Calculated properties

PBE gives rhombohedral TiTaN2 (#166) a DOS within ~0.2 eV of EF of 0.434 states/eV per atom and a mean Fermi speed of 7.901 10⁵ m/s.
PBEsol predicts that Fe3Co2Pt (P2/m) (+1.5% biaxial strain in the (001) plane) has a DOS within ~0.2 eV of EF of 0.756 states/eV per atom, a spin polarisation of the electronic states near the Fermi level of -53.25 % and a highest spin magnetic moment among all atomic sites of 2.742 μB.
LDA predicts that a 2D form of NbMoS4 has a DOS within ~0.2 eV of EF of 0.493 states/eV per atom.
r2SCAN+rVV10 gives monoclinic AgGaSeTe (#8) a DOS within ~0.2 eV of EF of 0.358 states/eV per atom and a mean Fermi speed of 6.683 10⁵ m/s.
r2SCAN gives RuIrO4 (Cmmm) (-2.25% biaxial strain in the (100) plane) a DOS within ~0.2 eV of EF of 0.427 states/eV per atom and a direction-averaged in-plane stress σip (positive for tension) of -17.55 GPa.
PBE predicts that monoclinic PtCoSi2 (#11) has a DOS within ~0.2 eV of EF of 0.196 states/eV per atom.
PBEsol gives orthorhombic Ta2GeTe (#44) (+1.5% biaxial strain in the (010) plane) a DOS within ~0.2 eV of EF of 0.248 states/eV per atom, a mean Fermi speed of 3.851 10⁵ m/s, a strain energy of 5.866 meV/atom and a direction-averaged in-plane stress σip (positive for tension) of 3.282 GPa.
PBE+SOC gives cubic BaMoO3 (+3% biaxial strain in the (110) plane, other dimensions held) a DOS within ~0.2 eV of EF of 0.415 states/eV per atom.